1. loss of one F atom from adsorbed AlFI2 to the Al/Co-terminated CoAl(110) surface, leaving AlI2* and F*: rev-vdW-DF2 (remark: the barrier may be too low, as DFT didn't follow the whole path) Al-F separation at the saddle point for the dissociating bond 2.91 Å, magnitude of the imaginary frequency at the transition state in the rigid-slab approximation 99 cm-1, q_Bader(ads) at the TS -0.79 e, ZPE(TS) − ZPE(reactant state) -0.04 eV
2. bare Cu(111), tricarbonyl(trimethylenemethane)ruthenium adsorbed on a full inhibitor layer of hexafluoroacetylacetone (enol) (bound by Hhfac → C5HO2F6* + ½ H2; 2.7 per nm²), 1.48 nm² cell: r²SCAN+rVV10 nearest-neighbour distance from the molecule's H to inhibitor F 2.53 Å, height of the precursor Ru atom above the topmost heavy atom of the undisturbed layer 2.5 Å, net molecular charge in the adsorbed state (Bader partitioning) 0.02 e
3. an O vacancy with added 2 H near the interface of amorphous Al2O3 on amorphous InGa3Zn2O8, 1.1 Å into the amorphous InGa3Zn2O8 from interface 1: hybrid DFT (HSE06) (remark: one site in one model; a metastable level; this method missed its lab check) defect level (+1/0) above EV of a-InGa3Zn2O8 1.49 eV
4. aqueous cleavage of the B-O bond of B(OH)2-OSi(OH)3 (a cluster model of borosilicate glass) by HF with acetic acid, explicit solvation by 3 extra waters, 1 molar etchant in preassociated form, associative channel: ωB97M-V/SMD//B3LYP-D4 (remark: this method missed its lab check; the change with temperature is unreliable) free energy of activation ΔG_act (80 °C, max. rise from reactants or any prior minimum) 52.3 kJ/mol, lg(k/s⁻¹) per bond from Eyring theory at 80 °C and c(preassociated etchant) = 1 mol/L 5.1
5. hcp Ru(10-10) roughened by 0.5 monolayer of its own atoms on random lattice sites, mean of 2 samples, cut with its top layer 0.78 Å above the next, 92 Å² surface cell: DFT (r2SCAN) (remark: not checked against measurements) share of surface-reflected electrons that conserve k∥ 0.33, interband reflection probability of electrons 0.59
6. GaN (P63mc), cleavage on the (11-20) plane, wurtzite structure, cut between atomic planes 1.59 Å apart, with Ga and N outermost on both sides: HSE06 on r²SCAN geometries (remark: not checked against measurements) relaxed work of separation W_sep in the 1×1 surface cell (both surfaces combined) 3.73 J/m2
7. adatom of aluminum on the D022 Al3Ti(101) surface whose top layer is aluminum, ideal surface with the energetically preferred termination: RPBE (remark: the same calculation in r2SCAN missed its lab check on pure metals' adatoms; uses lower magnetic states in which it wasn't relaxed) barrier height for migration along the [010] direction 0.32 eV, ΔEf + ΔEm for diffusive transport along [010], stoichiometric crystal at 300 °C 0.93 eV, migration energy Em for motion across [010] 0.32 eV, total activation energy of diffusion (E_form + E_mig), direction perpendicular to [010], stoichiometric crystal at 300 °C 0.93 eV
8. SiCl2OH* → SiCl2* + OH* on Si-terminated tetragonal MoSi2(112): RPBE//rev-vdW-DF2 forward barrier Ea,fwd, referenced to the adsorbed reactant 0.02 eV
9. amorphous MoO3 with 4.1 OH/nm² (model of the native oxide on Mo), reaction O-H* + Ru(tmm)(CO)3 → O-Ru(CO)3(tmm·H)* (Ru(tmm)(CO)3 = tricarbonyl(trimethylenemethane)ruthenium) at a full inhibitor layer of (dimethylamino)trimethylsilane (bound by SiMe3(NMe2) + H* → SiC3H9* + C2H7N; 2.7 per nm²), 1.46 nm² slab cell, gas phase at 10 Pa: transition-state theory on rev-vdW-DF2//r²SCAN+rVV10 (remark: not checked against measurements; a higher saddle may lie on the way; a surface atom is drawn up, over an unknown barrier; an unconfirmed saddle; one patch of a glass that a learned potential made; with estimated vibrations) Arrhenius activation energy of the surface reaction starting from the adsorbed state at 250 °C 1.56 eV, common logarithm of the forward reaction rate coefficient (per second, from the adsorbed state) at 250 °C -1.9, common logarithm of the rate coefficient for the reverse process (per second) at 250 °C 4.1, log10(forward TOF / s⁻¹) at 250 °C, without the back reaction -12.2
10. hydroxylated monoclinic HfO2(-111), with 2.3 terminal OH and 2.3 bridging OH per nm², surface Hf atom (bonded to 6 O, and to I of the adsorbate; 1.5 Å below the adsorbate-free surface's top heavy atom) beside the adsorbed product of the step O-HfI3* + H2O → O-HfI2(OH)* + HI (earlier: HfI4 binds at O-H and loses I as HI), coverage 0.76 per nm²: r²SCAN+rVV10 (remark: the product may have lower forms) shortest Hf–O bond length 2.05 Å, length of the longest hafnium–oxygen bond 2.37 Å, Hf(surface)-I(adsorbate) bond distance 3.11 Å
11. bare Si(100) slab with buckled Si–Si dimers in p(2×2) periodicity, reaction SnCl4 → SnCl3* + Cl*, 1.18 nm² slab cell, gas phase at 10 Pa: transition-state theory on rev-vdW-DF2//r²SCAN+rVV10 (remark: this method missed its lab check on sticking probabilities; a lower, reacted state exists; an upper limit; no saddle was found) base-10 logarithm of the reactive sticking coefficient, 250 °C 0.0
12. gaseous IrO2Br2⁻, singlet, anion of: dibromodioxoiridium: ωB97X-D3(BJ) zero-point vibrational energy (ZPVE) 0.203 eV, lowest harmonic vibrational wavenumber 61 cm-1, highest harmonic vibrational frequency 1077 cm-1
13. amorphous In-Ga-Zn-O (In:Ga:Zn = 4:2:3), In atom (bonded to 5 O at 2.07 to 2.23 Å), quenched structure 2, no defects: LAK on r²SCAN geometries (remark: such values missed their lab check, which had only other elements; a learned potential made the glass; the sign means little, as η is near 1) QCC C_Q for In-115 -161 MHz
14. quartz (O2Si) (P3221, #154), carbon-vacancy pair (C_Si–V_O), charge +1, spin 1/2, about C1 symmetry, nucleus: C with 3 O at 1.27 to 1.28 Å, part of the defect, 3.67 Å from the atom with the most spin: DD-PBE0 on HSE06 geometries (remark: this charge is never the stable one) isotropic ¹³C hyperfine coupling constant -0.62 MHz, anisotropic ¹³C HFC A_aniso (A∥ = A_iso + 2A_aniso) 0.65 MHz, atomic spin population (Voronoi partitioning) 0.021 electrons
15. amorphous form of Ga2O3, O atom (bonded to 3 Ga; 2.65 Å from the defect) (the highest in coupling of 3 such) at an O vacancy holding two H (charge +2; as one H on metal and a hydroxyl; the missing O was bonded to 3 Ga; nearest metals Ga at 1.8 Å, Ga at 1.9 Å, Ga at 2.4 Å, Ga at 3.1 Å and Ga at 3.5 Å): LAK on r²SCAN geometries (remark: such values missed their lab check; a learned potential made the glass) NQCC C_Q for ¹⁷O 4.70 MHz
16. amorphous GaZnO_x (Ga/Zn = 1/5), O atom (bonded to 4 Zn; 3.97 Å from the defect) at interstitial H (charge -1; as a hydroxyl; nearest metals Zn at 2.4 Å, Zn at 2.4 Å, Zn at 2.6 Å, Zn at 2.6 Å and Zn at 3.3 Å): DFT (r2SCAN) (remark: not checked against measurements; a learned potential made the glass; it may ionize in a larger cell; metals trap two of the electrons, and in HSE06 such forms are almost never as stable as charge +1; includes a lasting rearrangement of the glass; without the cell's charged background, about 0.2 eV higher per unit of positive charge; with the core hole its sign may differ) O 1s binding energy shift in the initial-state approximation, relative to the O mean in the pristine film -0.32 eV, ΔEB(O 1s, initial state) with respect to the same site in the defect-free cell -0.12 eV
17. clean Si(001)-(2×1) surface, εxx = εyy = −3.0%, reaction Ga (second layer) + Si (top layer) → Ga (top layer) + Si (second layer) (direct exchange between the top two layers; the two bonded atoms swap places directly, with no adatom or vacancy to help), cell cross-section 2.22 nm² parallel to the surface: RPBE//r²SCAN+rVV10 (remark: not checked against measurements) reaction energy, E(products) − E(reactants) -0.80 eV, reaction energy to the product at the most stable site found -0.66 eV
18. hexagonal Al3Zr4 (P6/mmm, #191), V_Zr-V_Al divacancy: DFT (r2SCAN) (remark: this method missed its lab check on diffusion in compounds; a lower path may exist; uses lower magnetic states in which it wasn't relaxed) migration energy Em (∥ c) 2.35 eV, activation enthalpy for diffusion parallel to c, ΔHf + ΔHm, at stoichiometry and 300 °C 6.53 eV
19. amorphous SiO2 with one OH group per six Si atoms (Si36O75H6 model), one HF molecule, at the minimum-energy site of one simulation cell, centre 2.51 Å from the closest atom of the guest-free glass, closest contact H···O = 1.81 Å: rev-vdW-DF2 on r²SCAN+rVV10 geometries (remark: not checked against measurements; the glass is a bond-switching model) E_sol (vs. free gas, < 0 if bound) -0.48 eV
20. amorphous form of In2O3, In atom (bonded to 6 O at 2.13 to 2.30 Å), quenched structure 1, no defects: r²SCAN with semicore states (remark: such values missed their lab check, which had only other elements; a learned potential made the glass) QCC C_Q for In-115 114 MHz
21. molybdenum (110) surface, bare before adsorption, with 14.3 × 10¹⁴ Br atoms/cm² adsorbed, removal of one surface atom as MoBr4(g), simulation cell with a 0.84 nm² cross-section parallel to the surface: RPBE//r²SCAN+rVV10 (remark: not checked against measurements; a rebuilt layer, which a real surface needn't reach; an upper bound) removal energy of the most easily removed site found, with surface species providing any ligands -2.09 eV
22. the gas-phase reaction SiI2 → SiI + I: a collision-limit estimate on CCSD(T)//PBE0-D3(BJ) (remark: not checked against measurements) log₁₀ of the upper-bound high-pressure-limit rate coefficient in s⁻¹ at 200 °C -13.7, log₁₀ of the upper-bound high-pressure-limit rate coefficient in s⁻¹ at 300 °C -8.5, log₁₀ of the upper-bound high-pressure-limit rate coefficient in s⁻¹ at 400 °C -4.9
23. a shorted capacitor of wurtzite Al0.67Sc0.33N (0001) between Ti-ended TiN(111) electrodes, 8 cation planes thick, ordered alloy with zigzag chains of the rarer cation, rock-salt TiN strained to fit the film, single domain, with 1/3 N added for each outermost cation at its top interface, polarized away from the top interface: PBEsol on r²SCAN+rVV10 geometries (remark: not checked against measurements; the electrode is strained by up to 5.6%; an interface reacted; carriers spilled into the film in r2SCAN+rVV10, so barriers and fields reflect a pinned band edge, not the interface) electron barrier shift ΔΦe at the upper interface (nonstoichiometric minus stoichiometric) -0.98 eV
24. lone Cu atom on a substrate-free pristine 1T-ZrS2 single layer: r²SCAN+rVV10 (remark: this method missed its lab check; may not be converged) penetration transition-state energy vs. free atom -0.65 eV, saddle-point energy for Cu permeation through the sheet, relative to bulk Cu 3.49 eV